Cd5S2Se2Te (I-4m2), (100) surface, 6.5 Å film | GGA-PBE | electron affinity (EA): 3.92 eV
(110) ordered Hf₀.₅Zr₀.₅O₂ surface (I4₁/a, #88), 7.1 Å thick film | r²SCAN | mean nearest-neighbor separation: 2.012 Å | z_max − z_min of the slab's atomic positions: 5.649 Å | minimum nearest-neighbour distance: 1.992 Å
ordered Sr₀.₅Ca₀.₅Cl₂ (R3̄m, #166) | HSE06@PBE | calculated energy gap: 6.41 eV
Sb4AsTe4Br (Cm), sheet, 1 layer | vdW-DF-cx (remark: doubtful: it includes the strain energy of another functional's geometry) | formation energy from the elements: -0.08 eV/atom
SnHf₂SiO₈ (P2, #3) | GGA-PBE | average distance d_avg from Hf to the 6 nearest atoms: 2.103 Å
YSc₃AlN₅ (Cm, #8), neutral scandium vacancy (site 3 of 3), supercell of 50 atoms | r²SCAN (remark: doubtful: the moment doesn't fit the electron count, so bands are partly filled on this k-mesh) | calculated largest gap near EF: 0.821 eV | calculated ε(lowest unoccupied) − ε(highest occupied): 0.000 eV
(112̄0) CdZnSeTe surface (R3m, #160), 8.4 Å thick film | GGA-PBE (remark: doubtful: it includes the strain energy of another functional's geometry) | surface formation energy: 0.07 J/m^2
WTiSe₄ (P6̄m2, #187), neutral selenium vacancy (next to 3 W), 24-atom simulation cell, with respect to the elemental phases | PET-MAD-S 1.6 (machine-learned potential) (remark: doubtful: it includes the strain energy of another functional's geometry) | E_f: 3.75 eV
TiSn₂Se₆ (R3̄, #148), neutral tin vacancy, supercell of 36 atoms | PBE+D3(BJ) | mean outward relaxation of the nearest neighbours around the defect: -0.025 Å | maximum host-atom displacement Δr_max: 0.285 Å
Hf2SSe2Te (Pm) | r2SCAN+rVV10 | calculated energy gap: 0.26 eV
Mg₄SnSiGe₂O₁₂ (P1, #1) | rigid-ion Morse (force field) | bulk modulus K: 125 GPa
Ba₂PbTiO₆ (P4mm, #99), neutral titanium vacancy, supercell of 40 atoms | GGA-PBE | mean outward relaxation of the nearest neighbours around the defect: 0.150 Å | maximum host-atom displacement Δr_max: 0.237 Å
PbTe, sheet | rev-vdW-DF2 | electron affinity (EA): 3.17 eV
NbC (niobium carbide) (P6̄m2, #187) | LDA | N(E) within ~0.4 eV of EF: 0.738 states/eV per atom
SnSi₅ (P3m1, #156) | GLLB-SC | CBM effective mass: 0.30 m_0
Mo2Cr (I4/mmm) | GGA-PBEsol | volume: 14.1 Å³/atom
Al₆PSb₃As₂ (Pm, #6) | PET-OMat-S (machine-learned potential) | formation energy from the elements: -0.30 eV/atom
B19 WIr (Pmma), (100) surface, 8.9 Å film | r²SCAN | mean nearest-neighbor separation: 2.631 Å | z_max − z_min of the slab's atomic positions: 6.622 Å | minimum nearest-neighbour distance: 2.623 Å
(101̄1) t-tellurium surface, 5.3 Å thick film | LDA | mean nearest-neighbor separation: 2.771 Å | z_max − z_min of the slab's atomic positions: 3.693 Å | minimum nearest-neighbour distance: 2.704 Å
Bi₃SbTe₆ (Pm, #6) | PBE+D3(BJ) | lattice parameter along the a axis: 7.552 Å | b: 4.356 Å | c lattice constant: 10.40 Å | crystallographic density Dx: 7.575 g/cm³ | mean nearest-neighbor separation: 3.065 Å | β (conventional cell): 104.0 deg
Ta₅Si₃ (pentatantalum trisilicide) (Fmmm, #69), neutral silicon vacancy (10-fold site), Si-rich case, periodic cell with 32 atoms | TPSS (remark: doubtful: it includes the strain energy of another functional's geometry) | E_f: 4.47 eV
TaNbC (P3m1, #156), neutral niobium vacancy, supercell of 27 atoms | GGA-PBE | mean outward relaxation of the nearest neighbours around the defect: 0.080 Å | maximum host-atom displacement Δr_max: 0.080 Å
(010) HfTaNbC₃ surface (Imm2, #44), 4.5 Å thick film | GGA-PBE | work function φ: 3.37 eV
NaSb (P21/c), (001) surface, 5.5 Å film | GGA-PBEsol | surface formation energy: 0.23 J/m^2
In2Si2O7 (C2/m) | GGA-PBEsol | calculated lowest direct bandgap: 2.498 eV
Li₂CaSiO₄ (lithium calcium silicate) (I4̄2m, #121), (100) slab, 12.6 Å thick film | LDA (remark: doubtful: it includes the strain energy of another functional's geometry) | surface formation energy: 1.41 J/m^2
Pb₂ZrTiO₆ (PZT 50/50) (I4mm, #107), nitrogen at the oxygen position (site 1 of 3), 8.33% N-doped | GGA-PBEsol | volume change per atom: 0.778 %
(100) Ni₂GaSb surface (Pmn2₁, #31), 5.5 Å thick film | PET-OMat-S (machine-learned potential) | surface formation energy: 1.11 J/m^2
zinc-blende AlAs (F-43m), neutral Al-on-As antisite, 32-atom cell, Al-rich | PBE+D3(BJ) (remark: doubtful: it includes the strain energy of another functional's geometry) | E_f: 3.00 eV
chalcopyrite copper gallium diselenide (I4̄2d, #122), zinc at the gallium position, 1 of 8 replaced | PBE+D3(BJ) (remark: doubtful: it includes the strain energy of another functional's geometry) | ΔE_sub: 0.24 eV
Si (silicon), aluminum on a lattice site, 1 of 54 replaced | GGA-PBE | lattice parameter along the a axis: 5.481 Å | mean distance between the dopant and its 4 nearest neighbours: 2.429 Å | volume change per atom: 0.497 %
(101̄0) Nb₂CN surface (R3̄m, #166), 5.4 Å thick film | r²SCAN (remark: doubtful: it includes the strain energy of another functional's geometry) | surface formation energy: 2.77 J/m^2